First-principles data

A (110)-oriented surface of Hf2TaNbC4 (P4/mmm) (4.6 Å thick) was studied in PET-MAD-S 1.6 (machine-learned potential), where its surface energy equals 1.89 J/m2.
Within PBE, a (11-20)-oriented surface of 4H-zinc sulphide (P63mc) (5.8 Å thick) is found to have a surface energy of 0.43 J/m2.
A (010)-oriented surface of Fe3Co (Cmmm) (4.0 Å thick) was studied in MEAM (force field), where its surface energy equals 2.29 J/m2.
Within LDA, a (110)-oriented surface of orthorhombic tridymite (silica) (C2221) (4.4 Å thick) (remark: doubtful: it includes the strain energy of another functional's geometry) is found to have a surface energy of 0.64 J/m2. Experiment gives SiO2 (amorphous, fused silica) a mean surface energy of 0.3 J/m² (approximate, solid-vapour).
A (010)-oriented surface of Si2GeN4 (P21/m) (7.4 Å thick) was studied in PBE (remark: doubtful: it includes the strain energy of another functional's geometry), where its surface energy equals 2.42 J/m2.
Within PBEsol, a (11-20)-oriented surface of NiAs-type chromium monotelluride (6.1 Å thick) is found to have a surface energy of 0.72 J/m2.
Within PBEsol, a (100)-oriented surface of BaAg2As2 (I4/mmm) (4.5 Å thick) is found to have a surface energy of 0.74 J/m2.
A (100)-oriented surface of RuNi2Si6 (I4/mmm) (7.8 Å thick) was studied in PBE, where its surface energy equals 1.25 J/m2.